{"compound": "Cu4FeGe2S7", "space_group": "C2", "method": "r2SCAN", "formation energy from the elements [eV atom⁻¹]": -0.4}
{"compound": "tetragonal V16GaBi15O64", "space_group": "I-4m2", "method": "r2SCAN", "calculated density [g/cm3]": 6.19, "energy relative to competing phases [meV atom⁻¹]": 22, "cohesive energy of the solid [eV atom⁻¹]": 5.17}
{"compound": "monoclinic HgAg2GeSe3S", "space_group": "Cm", "method": "HSE06", "calculated min. direct gap [eV]": 0.83, "calculated band gap with SOC [eV]": 0.79}
{"compound": "Ag(SO2)(AsF6)", "space_group": "P21/c", "method": "r2SCAN", "mean atomic volume [Å³ per atom]": 14}